* O-site H (H_O) in an amorphous InGaZnO4 model cooled at 3 K/ps: HSE06 (relaxed in HSE06) (remark: a learned potential made the glass; not checked against measurements; in r2SCAN it would probably ionise first at some sites) standard deviation over sites of the lowest single-hop migration barrier for H moving between metal atoms, charge state +1 0.71 eV, site-to-site spread (SD) of the lowest single-jump barrier, metal-site H to OH, q = +1 0.28 eV